Simulation summary

Li3LuP2 (space group P-3m1)
functional: r2SCAN
electron density-of-states effective mass: 0.95 m_e
effective conduction band density of states (300 K): 2.3e+19 per cm³
splitting between the lowest and second-lowest conduction bands: 2.25 eV
effective hole mass: 0.36 m_e
m*_DOS,h: 0.54 m_e
valence-band effective DOS at 300 K: 9.8e+18 per cm³

Ba2Y(BO3)2Cl (space group P21/m)
functional: r2SCAN
electron density-of-states effective mass: 1.3 m_e
effective conduction band density of states (300 K): 3.6e+19 per cm³
splitting between the lowest and second-lowest conduction bands: 0.03 eV
effective hole mass: 3.4 m_e
m*_DOS,h: 3.7 m_e
valence-band effective DOS at 300 K: 1.8e+20 per cm³